hydroxylated α-cristobalite SiO₂(101) (single silanols, 4.9 OH/nm²), band of the O-H stretch of hydrogen-bonded OH bonded to Si (2 modes per cell) at the reacting site before the step B-O-H* + HfCl4 → B-O-HfCl3* + HCl (earlier: BCl3 binds at O-H and loses Cl as HCl, then H2O replaces the grafted group's Cl with OH, releasing HCl (twice)), computational cell 1.6 nm² in area; DFT (PBEsol); average length of the stretching bonds: 0.989 Å